monoclinic SnGeIn4Te8 (P2/m, monoclinic) by SevenNet-l3i5 (machine-learned potential) (remark: doubtful: it includes the strain energy of another functional's geometry) → energy of mixing from GeIn2Te4 and SnIn2Te4 in the R-3m structure 0.744 meV/atom